rev-vdW-DF2 predicts that H* on Ir(111) with 3.7 pre-adsorbed N* per nm² (1.61 nm² surface supercell) (remark: this method missed its lab check on clean surfaces) has a formation energy E_f with respect to gaseous H2 of -0.48 eV.

r²SCAN on HSE06 geometries gives the (Y_Hf + H_i) complex in ordered Hf0.5Zr0.5O2 (Pc) (polar orthorhombic phase, Hf and Zr in alternate (001) planes, charge +1, spin 1/2, about C1 symmetry, nucleus: O with 2 Zr at 2.11 to 2.16 Å, 1 O at 2.34 Å and 1 Y at 2.38 Å, with the most spin) (remark: in a test radical the isotropic part was over 25% off the all-electron value) a ¹⁷O hyperfine coupling (Axx + Ayy + Azz)/3 of -76.0 MHz and a ¹⁷O dipolar hyperfine coupling T (A∥ = a_iso + 2T) of -83.8 MHz.

HSE06 predicts that the (Ca_Ga + H_i) complex in beta-Ga2O3 (C2/m) (lowest formation energy configuration for each q) (remark: the supercell may bias an open shell's anisotropy; not checked against measurements) has a thermodynamic transition level ε(+1/0) relative to the valence band maximum at a hydrostatic volumetric strain of -1.5% of 0.478 eV, a thermodynamic transition level ε(+1/0) relative to the valence band maximum at a hydrostatic volumetric strain of +1.5% of 0.499 eV, a defect level E(+1/0) − Ev, (001) biaxial strain of +2% of 0.396 eV, a (+1/0) charge transition level above the VBM at -1% strain under uniaxial stress along [100] of 0.485 eV and a (+1/0) charge transition level above the VBM at +1% strain under uniaxial stress along [100] of 0.480 eV.

r²SCAN ΔSCF on r²SCAN+rVV10 geometries predicts that a surface Cu atom (bonded to H and 9 Cu, and to Si of the adsorbate; 0.1 Å above the adsorbate-free surface's top heavy atom) beside reacted SiH3(OH) (split into H3OSi (on Cu) and H (on Cu)) on adsorbate-free Cu(111) (at a coverage of 1.14/nm²) (remark: its lab check passed, but had no case like this; other products may be lower) has a Cu 2p3/2 core-level binding energy (CLBE, Fermi-level reference, aligned to one measured peak) of 932.99 eV, a ΔBE(Cu 2p3/2) vs. the substrate peak of 0.19 eV, a Cu 2p3/2 BE shift from the substrate line (initial-state part only) of 0.29 eV and a Cu 2p3/2 core-level shift from the substrate line (final-state part only) of -0.10 eV.

r²SCAN on HSE06 geometries gives the (Au_Si + Na_i) complex in Si-I (charge +1, spin 1/2, about Cs symmetry, nucleus: Au with 4 Si at 2.42 to 2.49 Å and 1 Na at 2.68 Å, part of the defect, 2.42 Å from the atom with the most spin) (remark: transition-metal guests' couplings missed their lab check; the ground state is unsure) a ¹⁹⁷Au isotropic hyperfine coupling constant of -38.7 MHz and a ¹⁹⁷Au anisotropic hyperfine coupling b (A∥ = a + 2b) of 16.0 MHz.

r2SCAN gives an In atom (with a share of the trapped electrons; neighbours O at 2.09, 2.10, 2.22 and 2.22 Å; nearest metal Ga at 2.70 Å; 3.15 Å from the defect) at interstitial H (charge -1; as a hydroxyl; nearest metals Ga at 2.3 Å, In at 2.3 Å, In at 2.6 Å, In at 2.9 Å and Ga at 2.9 Å) in amorphous In-Ga-Zn oxide (In:Ga:Zn = 3:2:1) (remark: such values missed their lab check, which had only other elements; a learned potential made the glass; it may ionize in a larger cell; metals trap two of the electrons, and in HSE06 such forms are almost never as stable as charge +1) a ¹¹⁵In NQCC (C_Q) of 242 MHz and an electric field gradient asymmetry parameter of 0.38.

r2SCAN gives an O atom (bonded to 1 In and 2 Ga; 3.26 Å from the defect) at an O vacancy holding two H (charge +2; as one H on metal and a hydroxyl; the missing O was bonded to 1 In and 2 Ga; nearest metals Ga at 1.8 Å, Ga at 1.9 Å, In at 2.5 Å, Ga at 3.2 Å and Ga at 3.6 Å) in amorphous In-Ga-O with In:Ga = 1:5 (remark: not checked against measurements; a learned potential made the glass; without the cell's charged background, about 0.2 eV higher per unit of positive charge; with the core hole its sign may differ) an O 1s BE shift (initial state only) vs. mean O BE of the defect-free film of 0.13 eV and an O 1s binding energy shift without final-state effects, relative to the same atom in the absence of the defect of 0.06 eV.

rev-vdW-DF2 gives an ordered monolayer of the carboxylic acid C5H10O2 (R-COOH → RCOO* + ½ H2, R = butyl) on bare Ti(0001) substrate (coverage 3.85 molecules nm⁻², 2 per surface cell) (remark: r2SCAN+rVV10's magnetism here may be an artefact; a carboxylate has bent over, and binds through its carbon too; without spin, though the layer may be magnetic) a no. of gauche bonds in tails of 0 per cell, an average number of molecule–surface bonds of 9 per molecule, a mean bonding distance between oxygen in the molecule and titanium in the surface of 2.11 angstrom and a mean bonding distance between carbon in the molecule and titanium in the surface of 2.39 angstrom.

r²SCAN molecular dynamics predicts that one impact of a neutral 35 eV Ar atom on rearranged form of amorphous Si3N4 with F and NH (incident along the normal, aimed at a point 0.1 Å from the highest Si atom, on a line that passes 0.69 Å from F 0.6 Å above the top and 0.10 Å from Si 0.8 Å below the top, slab at 0 K, depths below the host's highest atom, negative above it) (remark: one trajectory, not a mean; a learned potential made the glass) has a nearest-neighbor distance dNN of the projectile at 1 fs of 3.21 angstrom, a nearest-neighbor distance dNN of the projectile at 6 fs of 2.58 angstrom, a nearest-neighbor distance dNN of the projectile at 11 fs of 1.98 angstrom, a nearest-neighbor distance dNN of the projectile at 16.5 fs of 1.54 angstrom, a nearest-neighbor distance dNN of the projectile at 17.7 fs of 1.52 angstrom and a nearest-neighbor distance dNN of the projectile at 23.9 fs of 1.93 angstrom.

r2SCAN gives an O atom (bonded to 1 In and 2 Ga; 3.20 Å from the defect) at an O vacancy (charge +2; the missing O was bonded to 3 Ga; nearest metals Ga at 2.2 Å, Ga at 2.2 Å, Ga at 2.8 Å, Ga at 2.9 Å and Ga at 3.5 Å) in amorphous In-Ga oxide (In:Ga = 1:1) (remark: not checked against measurements; a learned potential made the glass; without the cell's charged background, about 0.2 eV higher per unit of positive charge; with the core hole its sign may differ) an O 1s BE shift (initial state only) vs. mean O BE of the defect-free film of 0.52 eV and an O 1s binding energy shift without final-state effects, relative to the same atom in the absence of the defect of 0.19 eV.

PBEsol gives the band of the Ge-H stretch of GeH bonded to three Ge (one mode per cell) at the reacting site before the step S-H* + MoO2Cl2 → S-MoO2Cl* + HCl on Ge(100)-(2×1) with coadsorbed SH and H (one pair per dimer, all SH along one edge of the dimer row) (1.3 nm² supercell) (remark: not checked against measurements) an IR intensity per cell with the field normal to the surface of 10 km/mol.

r²SCAN+rVV10//rev-vdW-DF2 predicts that the reaction Ru(Me-amd)2(CO)2* → Ru(Me-amd)2(CO)* + CO* on Ru(0001) precovered with 23.9 B per nm² (1.59 nm² cell, Me-amd: N,N'-dimethylacetamidinate) (remark: the same calculation in rev-vdW-DF2 missed its lab check on clean surfaces' barriers; the surface itself rearranges; the barrier may be too high, as the path starts above the reactants' lowest state; the search may have missed a lower arrangement of the layer) has a forward activation barrier from the adsorbed reactant of 3.20 eV.

r2SCAN gives the (As_Si + P_C) complex in 4H-SiC (P63mc) (hk pair with h on the C sublattice and k on the Si sublattice, net magnetic moment 1 μB when the charge is +1 and 0 μB when it is 0) (remark: one charge is never the lowest (negative U); the same atoms are lower as another defect; such energies were too low in their lab check) a vertical PL energy, conduction band electron captured by the defect at q = +1 of 0.05 eV, a Franck-Condon photoionization energy for electron release from charge 0 of 1.18 eV, a vertical PL energy, valence band hole captured by the defect at q = 0 of 1.43 eV and a vertical valence-band-to-defect transition energy, initial charge +1 of 2.56 eV.

r2SCAN predicts that a Zn atom (bonded to 4 O; 3.77 Å from the defect) at an O vacancy (charge 0; the missing O was bonded to 1 Ga and 2 Zn; nearest metals Zn at 1.3 Å, Ga at 1.6 Å, Ga at 2.8 Å, Zn at 2.9 Å and Zn at 3.4 Å) in amorphous multicomponent oxide with In, Ga and Zn cations in a mole ratio of 1:3:6 (remark: not checked against measurements; a learned potential made the glass; with the core hole its sign may differ) has a Zn 1s BE shift (initial state only) vs. mean Zn BE of the defect-free film of 0.24 eV and a Zn 1s binding energy shift without final-state effects, relative to the same atom in the absence of the defect of -0.05 eV.

PBEsol gives amorphous Mo36Si24N40 (melt-quenched) (remark: a learned potential made the glass) a density of states at the Fermi energy N(EF) of 0.38 states/(eV atom).

DD-r²SCAN gives the Tc_Mg defect in periclase (MgO) (net spin moment: 3 μB for charge +2, 2 μB for charge +1) (remark: the carrier changes its orbital on the way; such barriers missed their lab check, and real ones can be far lower) a Marcus electron-capture barrier, q = +2 of 2.26 eV, an Eb,p (classical, CC diagram, q = +1 before capture) of 1.64 eV and a Marcus barrier height for hole trapping at the defect with charge +1 of 1.49 eV.